DFT results

solution-phase reaction H2O + SiH2(OH)(SiH2PH2) → SiH2(OH)2 + SiH3(PH2) (solvent: water), 1 M in pure H2O, no dissociation, no explicit solvent waters by ωB97M-V/SMD//B3LYP-D4 (remark: checked against only a few measurements) => reaction free energy at 25 °C -115.6 kJ/mol, reaction energy (electronic, no ZPE or thermal corrections) -99.0 kJ/mol